B4 zinc monoxide, Os_Zn, charge +3, spin 1/2, about Cs symmetry, nucleus: Zn with 3 O at 1.89 to 1.97 Å, 3.11 Å from the atom with the most spin; r2SCAN on HSE06 geometries (remark: the isotropic part lacks core polarization); ⁶⁷Zn Fermi contact parameter a 15.9 MHz; ⁶⁷Zn dipolar hyperfine coupling T (A∥ = a_iso + 2T) 0.53 MHz